Calculated properties

Formula  Space group  System  Functional  Remark  Result
intermetallic Ni3Al2  P4/mmm  copper atom occupying a nickel lattice site (next to 4 Al and 10 Ni), 1 in 24  MACE-MPA-0 (machine-learned potential)  -  substitution energy 0.34 eV
MgHg3Ge2Se8  C2  -  PBE  -  mean distance from Hg to its 4 nearest neighbours 2.725 Å; mean distance from Mg to its 4 nearest neighbours 2.622 Å
CdZnSeTe  P3m1  (11-20) facet, 4.3 Å film  PBE  -  electron affinity 3.41 eV
SnGeSe4  P-3m1  neutral Sn-on-Se antisite (next to 3 Sn), 24-atom cell, from the pure elements  r²SCAN+D3(BJ)  doubtful: it includes the strain energy of another functional's geometry  defect formation energy 0.81 eV
lutetium nickel phosphide LuNi4P2  P42/mnm  -  MACE-MPA-0 (machine-learned potential)  -  volume 12.7 Å³/atom
intermetallic Ru2Pt2NiAl5  P4mm  -  PBE  -  elastic constant C33 311.3 GPa; elastic constant C44 92.39 GPa
2H-WTe2  -  freestanding sheet, 4 layers  HSE06@PBE  -  calculated smallest direct gap 1.541 eV
Re3Se4Cl  P-1  freestanding sheet, 1 layer  HSE06@PBE  -  calculated smallest direct gap 2.104 eV
molybdenum aluminum silicide MoAlSi  P3212  indium atom occupying an aluminum lattice site, 1 in 9  PET-OMat-S (machine-learned potential)  -  substitution energy 1.87 eV
gallium aluminum nitride GaAl5N6  R3  neutral nitrogen vacancy (site 4 of 4), 48-atom cell, from the pure elements  PBE  -  defect formation energy 5.19 eV
Na5LiCl4Br2  C2  -  PBEsol  -  transverse speed of sound in a polycrystal 2.357 km/s; elastic Debye temperature 276.4 K
hafnium nickel antimonide HfNi2Sb  P63/mmc  (10-10) facet, 3.6 Å film  r2SCAN  -  work function 3.71 eV
scandium tantalum oxide ScTaO4  Cmmm  (100) facet, 10.0 Å film  PET-OMAD-S (machine-learned potential)  -  surface energy 2.24 J/m2
tin hafnium niobium sulfide SnHfNb2S8  P3m1  neutral sulfur vacancy (site 2 of 8), 48-atom cell  PBE+D3(BJ)  -  density of states within about 0.4 eV of the Fermi level 0.424 states/eV per atom
TiNI  -  sulfur atom occupying a nitrogen lattice site in a sheet, 1 in 8  LDA  doubtful  work function 5.06 eV
Sn2Pb2SSe2Te  Pmmm  -  LAK  -  energy of formation -0.45 eV/atom
molybdenum tungsten sulfide MoWS4  -  freestanding sheet  PBEsol  -  electron affinity 4.05 eV
RbGeCl3  P21/m  (100) facet, 21.9 Å film  PBEsol  -  ionization energy 5.79 eV
titanium chromium oxide TiCrO4  Cmmm  manganese atom occupying a chromium lattice site, 1 in 4  PBE  -  lattice constant a 6.431 Å; lattice constant b 6.473 Å; lattice constant c 2.936 Å; mean distance from the doped site to its 6 nearest neighbours 1.916 Å; change in volume per atom -0.392 %
GeSiO4  P21  neutral Si vacancy, 24-atom cell  HSE06@PBE  doubtful  calculated widest gap near the Fermi level 2.445 eV
potassium scandium hafnium oxide KScHf2O6  Pmm2  -  PBE  doubtful  volume 14.5 Å³/atom
HfSiTe  P4/nmm  iodine atom occupying a tellurium lattice site, 1 in 8  r²SCAN+rVV10  doubtful: it includes the strain energy of another functional's geometry  substitution energy -0.09 eV
AlNbO4  P21  (100) surface, 14.6 Å film  r2SCAN  -  surface energy 1.30 J/m2
lithium iron telluride Li2FeTe2  P-4m2  tungsten atom occupying an iron lattice site, 25% W  PBE  not the ground state  density of states within about 0.4 eV of the Fermi level 0.535 states/eV per atom; spin polarisation near the Fermi level -91.49 %; net spin moment of the cell 8 μB; largest spin moment on one atom 3.008 μB